transition-state theory on optB88-vdW//r²SCAN+rVV10 run on bare Ru(0001) slab, reaction MoO2Cl2 → MoOCl2* + O* at a full inhibitor layer of trimethoxy(propyl)silane (bound by Si(nPr)(OMe)3 → SiC6H15O3* + ½ H2; 1.9 per nm²), 1.57 nm² cell, gas at 10 Pa (remark: not checked against measurements; from a constrained structure, not a true saddle; the inhibitors move aside, over an unknown barrier; the top may be a constrained point on the way into the layer; with estimated vibrations) finished: log10 of the reverse rate constant in s⁻¹ (400 °C) = 1.2
PBE0-D3(BJ)//ωB97X-D3(BJ) run on the gas-phase dissociative electron attachment e⁻ + TiMeCl3 → TiCl3⁻ + CH3 (remark: not checked against measurements) finished: thermochemical threshold energy at 0 K = 0.13 eV